Computed values

r2SCAN on HSE06 geometries run on aluminum nitride, Cd_Al, charge +1, spin 1, about C1 symmetry, nucleus: Al with 4 N at 1.87 to 1.89 Å, 1.89 Å from the atom with the most spin, the higher in isotropic coupling's size of 2 such (remark: the isotropic part lacks core polarization) finished: ²⁷Al Fermi contact coupling A_iso = -12.7 MHz, ²⁷Al anisotropic hyperfine constant b (A∥ = a + 2b) = 0.55 MHz
PBEsol on HSE06 geometries run on alpha-aluminum oxide, Ru_i, charge -1, spin 1/2, about C1 symmetry, nucleus: Al with 6 O at 1.80 to 1.99 Å, 4.55 Å from the atom with the most spin (remark: this charge is never the stable one; the isotropic part lacks core polarization) finished: ²⁷Al Fermi contact coupling A_iso = 42.3 MHz, ²⁷Al anisotropic hyperfine constant b (A∥ = a + 2b) = 1.90 MHz